{"compound": "Y2Hf2O7", "space_group": "C2/m", "method": "PBEsol", "formation energy [eV/atom]": -3.60}
{"compound": "Hf3TiN3", "space_group": "R3m", "method": "HSE06", "formation energy [eV/atom]": -1.51}
{"compound": "Pb4ZnS4Te", "space_group": "Imm2", "method": "PBEsol", "formation energy [eV/atom]": -0.30}
{"compound": "AlRhH6", "space_group": "R-3m", "method": "PBEsol+SOC", "remark": "doubtful: it includes the strain energy of another functional's geometry", "formation energy [eV/atom]": 0.17}
{"compound": "CaMg3Au4", "space_group": "P4/mmm", "method": "PET-MAD-S 1.6 (machine-learned potential)", "formation energy [eV/atom]": -0.63}
{"compound": "YScSb2O8", "space_group": "I-4m2", "method": "LDA", "remark": "doubtful: it includes the strain energy of another functional's geometry", "formation energy [eV/atom]": -2.48}
{"compound": "AlB3SbAs3", "space_group": "Cm", "method": "r2SCAN", "formation energy [eV/atom]": 0.09}
{"compound": "hexagonal Li3P", "method": "PET-OMat-S (machine-learned potential)", "formation energy [eV/atom]": -0.72}
{"compound": "Ta2Pt3", "space_group": "I4/mmm", "method": "r2SCAN", "formation energy [eV/atom]": -0.66}
{"compound": "TiSnTe", "space_group": "P4/nmm", "method": "HSE06", "remark": "doubtful: it includes the strain energy of another functional's geometry", "formation energy [eV/atom]": -0.46}
{"compound": "WMoIrPt", "space_group": "Pmmm", "method": "LDA", "formation energy [eV/atom]": -0.31}
{"compound": "CaZrSb2", "space_group": "R3m", "method": "r2SCAN", "formation energy [eV/atom]": -0.94}
{"compound": "SnMgSeTe", "space_group": "P6_3mc", "method": "MS1", "remark": "doubtful: it includes the strain energy of another functional's geometry", "formation energy [eV/atom]": -0.65}
{"compound": "CaLaCu2As2", "space_group": "P-3m1", "method": "PET-OMat-S (machine-learned potential)", "formation energy [eV/atom]": -0.87}
{"compound": "Li3Cu", "space_group": "Fm-3m", "method": "MACE-MPA-0 (machine-learned potential)", "formation energy [eV/atom]": 0.00}
{"compound": "Au2SnGeTe4", "space_group": "Fmm2", "method": "r2SCAN+D3(BJ)", "remark": "doubtful: it includes the strain energy of another functional's geometry", "formation energy [eV/atom]": 0.01}
{"compound": "Pb2Zn2STe3", "space_group": "Pm", "method": "PBEsol", "formation energy [eV/atom]": -0.34}
{"compound": "ScAuTe3", "space_group": "Cmc2_1", "method": "optB88-vdW", "remark": "doubtful: it includes the strain energy of another functional's geometry", "formation energy [eV/atom]": -0.47}
{"compound": "ScRu2P2", "space_group": "I4/mmm", "method": "LDA", "formation energy [eV/atom]": -1.03}
{"compound": "V4PtZn", "space_group": "P4/mmm", "method": "BEEF-vdW", "formation energy [eV/atom]": -0.13}
{"compound": "LaAlO3", "space_group": "P6_3/mmc", "method": "GAM", "remark": "doubtful: it includes the strain energy of another functional's geometry", "formation energy [eV/atom]": -2.59, "observed": "LaAlO3 (perovskite, R-3c): formation enthalpy -1801.6 kJ/mol, or -3.7345 eV/atom (298 K)"}
{"compound": "BaB2ZrO6", "space_group": "R-3", "method": "WC", "remark": "doubtful: it includes the strain energy of another functional's geometry", "formation energy [eV/atom]": -3.00}
{"compound": "LiCuGa2Se4", "space_group": "I-42m", "method": "WC", "formation energy [eV/atom]": -0.65}
{"compound": "AgAlTe2", "space_group": "P-4m2", "method": "PET-OMat-S (machine-learned potential)", "formation energy [eV/atom]": -0.34}